Calculated properties

Au2HgSiSTeSe2 (space group Cm) by LDA (remark: doubtful: it includes the strain energy of another functional's geometry) → ΔH_mix relative to Au2HgSiSSe3 (Cm) and Au2HgSiSTe3 (Cm) 1.188 meV/atom
Au2HgSiSTe2Se (space group Cm) by r²SCAN (remark: doubtful: the cell and its end members may not have kept one structure) → ΔH_mix relative to Au2HgSiSSe3 (Cm) and Au2HgSiSTe3 (Cm) 4.122 meV/atom